Computed values

According to hybrid DFT (HSE06), the As–N complex (As_Si–N_i) in 4H-SiC (4H polytype, charge +1, spin 1/2, on the quasi-cubic site of Si, about C1 symmetry, nucleus: Si with 1 N at 1.72 Å and 3 C at 1.84 to 1.91 Å, 2.52 Å from the atom with the most spin, mean of 2 alike) (remark: the isotropic part lacks core polarization) has an isotropic ²⁹Si hyperfine parameter A_iso of -72.1 MHz and an anisotropic HF interaction constant b for ²⁹Si (defined by A∥ = a + 2b) of -5.12 MHz. At the DD-PBE0 on HSE06 geometries level, a substitutional In atom in Si (charge 0, spin 1/2, about Cs symmetry, nucleus: Si with 4 Si at 2.35 to 2.36 Å, 3.71 Å from the atom with the most spin, mean of 2 alike) (remark: the cell is far too small for this state; the isotropic part lacks core polarization) shows an isotropic ²⁹Si hyperfine parameter A_iso of -4.58 MHz and an anisotropic HF interaction constant b for ²⁹Si (defined by A∥ = a + 2b) of -3.74 MHz.